Task: estimate the PBEsol result for InZnZr₄C₂ in P-6m2 (remark: without LO-TO splitting).
Answer: top zone-centre optical mode 575 cm⁻¹

Task: estimate the PBEsol result for AlPd₂Sr in R-3m (remark: without LO-TO splitting).
Answer: top zone-centre optical mode 302 cm⁻¹

Q: What does PBEsol give for NiCoB in Fdd2 (remark: without LO-TO splitting)?
A: The top zone-centre optical mode is 724 cm⁻¹.

Q: What does PBEsol give for Ni₃Pt₃Mo in P6₃/m (remark: without LO-TO splitting)?
A: The top zone-centre optical mode is 241 cm⁻¹.

Q: What does PBEsol give for AlGa₂Ru₃ in Cmmm (remark: without LO-TO splitting)?
A: The top zone-centre optical mode is 328 cm⁻¹.

Q: What does PBEsol give for PdPt₂Ti₂ in P4/mbm (remark: without LO-TO splitting)?
A: The top zone-centre optical mode is 329 cm⁻¹.

Q: What does MACE-MPA-0 (machine-learned potential) give for Ti3Au5 in P4/mmm (remark: without LO-TO splitting)?
A: The top zone-centre optical mode is 214 cm⁻¹.

Q: What does PET-MAD-S 1.6 (machine-learned potential) give for La₄AsTe₃ in R-3m (remark: without LO-TO splitting)?
A: The top zone-centre optical mode is 151 cm⁻¹.

Q: What does PBEsol give for Al₅NiCo₂ in I4mm (remark: without LO-TO splitting)?
A: The top zone-centre optical mode is 393 cm⁻¹.

Task: estimate the PET-MAD-S 1.6 (machine-learned potential) result for GaCuPt₄ in C2/m (remark: without LO-TO splitting).
Answer: top zone-centre optical mode 229 cm⁻¹

Q: What does PBEsol give for Cd₅SeTe₄ in Imm2 (remark: without LO-TO splitting)?
A: The top zone-centre optical mode is 179 cm⁻¹.

Q: What does MACE-MPA-0 (machine-learned potential) give for TiZrN in Pmn2₁ (remark: without LO-TO splitting)?
A: The top zone-centre optical mode is 476 cm⁻¹.

Task: estimate the SevenNet-l3i5+D3(BJ) (machine-learned potential) result for Ga₃InTe₂Se₂ in Cm (remark: without LO-TO splitting).
Answer: top zone-centre optical mode 258 cm⁻¹

Task: estimate the PET-MAD-S 1.6 (machine-learned potential) result for Zn₆Ag₅Au in C2/m (remark: doubtful; without LO-TO splitting).
Answer: top zone-centre optical mode 169 cm⁻¹

Task: estimate the EAM (force field) result for Ni₈Co₄Fe in C2/m (remark: without LO-TO splitting).
Answer: top zone-centre optical mode 309 cm⁻¹

Q: What does PBEsol give for ZnAgAu₆Ba₂ in C2/m (remark: without LO-TO splitting)?
A: The top zone-centre optical mode is 261 cm⁻¹.